DFT results

Q: What does PBEsol give for Si: the Si(001) surface with 1 F added and 3 Si removed, structure 972ea4?
A: The total energy change from the initial state is -0.19 eV.